DFT results

rVV10+SOC predicts that Sn₃VS₅Se₃ in Pm, no. 6 has a density of electronic states g(E) within roughly 0.4 eV on either side of the Fermi level of 0.317 states/eV per atom, a max. atomic spin moment ms of 0.692 μB and a largest orbital moment magnitude on any atom of 0.012 μB.